DFT results

ThCo2As2, (100)-cut slab, about 8 Å thick (on the ordered crystal's own axes), with Ru for the outermost Co by DFT (LDA) → density of states within about 0.2 eV of the Fermi level 0.690 states/eV per atom, spin polarisation near the Fermi level 6.19 %, largest spin moment on one atom 0.154 μB
Hf2TiN3 (Immm) by rev-vdW-DF2 → density of states within about 0.2 eV of the Fermi level 0.376 states/eV per atom